First-principles data

With r²SCAN, we obtain for interstitial Na in Nb2Mo2O11 (P2_1/c, no. 14) a V(host + one Na atom) − V(host) of 0.0 Å³ and a net spin moment change of the simulation cell after inserting one sodium atom of 0.00 Bohr magnetons.